First-principles data

Compound & Space group & Theory & Theoretical energy gap [eV] \\
\hline
LiScIrP & #216 & HSE06 hybrid DFT & 0.7 \\
ordered GaP$_{0.375}$As$_{0.5}$Sb$_{0.125}$ & #6 & HSE06 hybrid DFT & 1.1 \\